gaseous RhCp(CO)(thf), thf: tetrahydrofuran / PBE0-D3(BJ) / dipole moment 4.35 D / HOMO energy -4.70 eV / computed HOMO-LUMO gap 3.92 eV / zero-point energy 554.8 kJ/mol / standard entropy at 298 K 494 J/(mol K) / harmonic wavenumber of the strongest infrared band 2034 cm-1
free pair of neutral sulfur and tellurium atoms, lowest electronic state found, positive if the Te end is positive / scalar-relativistic r2SCAN / dipole moment (2.2 Å apart) 1.47 D
gaseous ZnC7H14O, the monomer of Zn4(C5H9O)4(Et)4 (C5H9O has SMILES [O-]C1CCCC1), from the crystal with space group P21, 2 formula units per primitive cell / rev-vdW-DF2 / dipole moment 1.57 D
gaseous GeCl3(OiPr), name: trichloro(isopropoxy)germane / ωB97M-V without VV10//ωB97X-D3(BJ) / dipole moment 1.95 D
gaseous MoO2Cl2(py), name: dichlorodioxo(pyridine)molybdenum / ωB97M-V without VV10//ωB97X-D3(BJ) / dipole moment 7.69 D
gaseous Rh(hfac)(chd), chd: 1,3-cyclohexadiene, hfac: hexafluoroacetylacetonato / PBE0-D3(BJ) / dipole moment 3.84 D / HOMO energy -6.61 eV / computed HOMO-LUMO gap 4.24 eV / zero-point energy 507.5 kJ/mol / standard entropy at 298 K 581 J/(mol K) / harmonic wavenumber of the strongest infrared band 1235 cm-1
gaseous Rh(C2H4)(SiH3)2Cp / ωB97X-D3(BJ) / dipole moment 3.67 D
gaseous NbMe3, name: trimethylniobium / ωB97M-V without VV10//ωB97X-D3(BJ) / dipole moment 0.39 D
free pair of neutral cobalt and zinc atoms, lowest electronic state found, positive if the Zn end is positive / scalar-relativistic r2SCAN / dipole moment (0.25 Å apart) -0.13 D / dipole moment (0.3 Å apart) -0.37 D / dipole moment (0.35 Å apart) -0.96 D / dipole moment (0.4 Å apart) -0.72 D / dipole moment (0.45 Å apart) -0.90 D / dipole moment (0.5 Å apart) -0.96 D
free pair of neutral hydrogen and boron atoms, lowest electronic state found, positive if the B end is positive / scalar-relativistic r2SCAN / dipole moment (0.6 Å apart) -2.57 D / dipole moment (0.7 Å apart) -2.60 D / dipole moment (0.8 Å apart) -2.54 D / dipole moment (0.9 Å apart) -2.41 D / dipole moment (1 Å apart) -2.23 D
gaseous W(C4H6)(C5H5)(allyl) (C4H6 has SMILES C=CC=C), from the crystal with space group P21/c, 4 formula units per primitive cell, hypothetical packing copied from the Mo analogue / rev-vdW-DF2 / dipole moment 1.28 D / mean W-C bond length 2.300 Å
gaseous B(NEt2)3 / PBE0-D3(BJ) / dipole moment 0.00 D / HOMO energy -5.81 eV / computed HOMO-LUMO gap 5.52 eV / zero-point energy 1116.4 kJ/mol / standard entropy at 298 K 601 J/(mol K) / harmonic wavenumber of the strongest infrared band 1468 cm-1
gaseous Hf(Si(OSiH3)3)Cl3 / ωB97X-D3(BJ) / dipole moment 1.79 D
gaseous LaCp3(AsH3) / PBE0-D3(BJ) / dipole moment 2.23 D / HOMO energy -5.81 eV / computed HOMO-LUMO gap 4.99 eV / zero-point energy 720.2 kJ/mol / standard entropy at 298 K 584 J/(mol K) / harmonic wavenumber of the strongest infrared band 780 cm-1
gaseous Ge(CH2tBu)Cl3 / PBE0-D3(BJ) / dipole moment 3.44 D / HOMO energy -8.69 eV / computed HOMO-LUMO gap 7.40 eV / zero-point energy 405.5 kJ/mol / standard entropy at 298 K 475 J/(mol K) / harmonic wavenumber of the strongest infrared band 426 cm-1
gaseous Mg(SiH3)2 / PBE0-D3(BJ) / dipole moment 0.01 D / HOMO energy -6.56 eV / computed HOMO-LUMO gap 5.18 eV / zero-point energy 124.1 kJ/mol / standard entropy at 298 K 350 J/(mol K) / harmonic wavenumber of the strongest infrared band 828 cm-1
gaseous WFCl2, name: dichlorofluorotungsten / ωB97M-V without VV10//ωB97X-D3(BJ) / dipole moment 0.12 D
gaseous AlC14H33O4Si, the monomer of Al2(C12H27O4Si)2(Me)4 (C12H27O4Si has SMILES CC(C)(C)O[Si]([O-])(OC(C)(C)C)OC(C)(C)C), from the crystal with space group Pnn2, 2 formula units per primitive cell / rev-vdW-DF2 / dipole moment 3.70 D
free pair of neutral neon and sulfur atoms, lowest electronic state found, positive if the S end is positive / scalar-relativistic r2SCAN / dipole moment (2.4 Å apart) -0.44 D / dipole moment (2.6 Å apart) -0.26 D / dipole moment (2.8 Å apart) -0.15 D
gaseous ScCl2(NHtBu) / PBE0-D3(BJ) / dipole moment 3.46 D / HOMO energy -7.35 eV / computed HOMO-LUMO gap 5.09 eV / zero-point energy 367.3 kJ/mol / standard entropy at 298 K 450 J/(mol K) / harmonic wavenumber of the strongest infrared band 1253 cm-1
gaseous NH2I, name: iodoamine / ωB97M-V without VV10//ωB97X-D3(BJ) / dipole moment 1.50 D
gaseous CoH(cyclo[NSiH2NHSiH2])Cp(CO) / ωB97X-D3(BJ) / dipole moment 3.76 D
gaseous Sb2, name: diantimony / ωB97M-V without VV10//ωB97X-D3(BJ) / dipole moment 0.00 D
gaseous P(SiH3), name: (silyl)phosphorus / ωB97M-V without VV10//ωB97X-D3(BJ) / dipole moment 0.42 D